With RPBE, we obtain for diffusion of the pair of substitutional As and a vacancy on Si sites along the (114)[1-10] symmetric tilt grain boundary in C11b WSi2 (remark: not checked against measurements) a segregation energy relative to the same defect in bulk WSi₂ (negative = favourable) of -2.00 eV.